Calculated properties

r2SCAN+rVV10 predicts that Cs7S18Sc15 in R-3, rhombohedral (remark: the magnetic order is undecided) has a largest atomic magnetic moment of 0.03 μ_B and a magnetic polarization J of 0.01 T.
an optimally tuned hybrid (PBE-based, with a spin-orbit correction) gives RuSeTe in P2_13, cubic an offset of the lowest direct gap above the band gap, calculated with the optimally tuned hybrid of 0.26 eV.